Computed values

TaGaCs4Cl12 [R-3m, no. 166] | PBEsol | volumetric mass density: 3.649 g/cm^3 | mean nearest-neighbour distance: 2.593 Å | a: 7.290 Å | unit cell dimension c: 35.82 Å | mean Ta-site bond distance (CN = 6): 2.355 Å
Fe2PtPd [P4/mmm], spins alternating (100) planes | PW91 | DOS within ~0.4 eV of E_F: 1.419 states/eV per atom | largest atomic spin magnetic moment: 2.730 Bohr magnetons